formula	symmetry	system	theory	result
Rh<sub>2</sub>HfLa	P4/mmm	-	PBEsol	calculated band gap 0.00 eV
MnZnY<sub>2</sub>O<sub>6</sub>	C2/m	neutral missing Zn atom (v<sub>Zn</sub>), 40-atom cell, from the pure elements	r2SCAN	formation energy 5.58 eV